formula, functional, result
ThRh3 (110) (Pm-3m) with a Ta (110) (Im-3m) overlayer, r²SCAN+rVV10, work per unit area to separate the interface into two free surfaces 5.26 J/m^2; minimum distance across the interface d_min 2.49 Å; contact potential difference Φ(Ta) − Φ(ThRh3) 0.604 eV
P4/nmm BiOF(001) on Cmcm Ta3N5(110), r²SCAN+rVV10, work per unit area to separate the interface into two free surfaces 0.936 J/m^2; minimum distance across the interface d_min 2.13 Å; interface dipole (ID) -1.00 eV
"InVO4 (001) (Cmcm) with a ZrAl3 (101) (I4/mmm) overlayer, lattice match 2", r²SCAN+rVV10, minimum distance across the interface d_min 1.75 Å; interface dipole (ID) 0.836 eV
Mg3NF3 (100) (Pm-3m) with a Zr3Al3C5 (0001) (P63/mmc) overlayer, r²SCAN+rVV10, minimum distance across the interface d_min 2.00 Å; interface dipole (ID) 0.552 eV